When ZnTiPt$_{2}$ in Fm$\bar{3}$m, no. 225 is calculated with DFT-LDA, the density of states within about 0.2 eV of the Fermi level is 0.681 states/eV per atom and the mean Fermi velocity is 4.483 10⁵ m/s.
We ran DFT (PBEsol) on PbGe2SiO8 in Cmmm and found that its density is 6.991 g/cm³, its mean distance to the nearest neighbour is 1.874 Å, its lattice constant a is 6.257 Å, its lattice constant b is 6.451 Å, its lattice constant c is 5.985 Å and its mean distance from the Pb site to its 6 nearest neighbours is 2.112 Å.
When ordered Ge$_{0.3}$Si$_{0.7}$ in R3m, no. 160 is calculated with Tersoff (force field), the bulk modulus is 91 GPa.
We ran SCAN on LaBiFe2O6 in R32 (at 7.5 GPa) and found that its density of states within about 0.2 eV of the Fermi level is 0.329 states/eV per atom, its spin polarisation near the Fermi level is -49.96 % and its largest spin moment on one atom is 3.483 μB.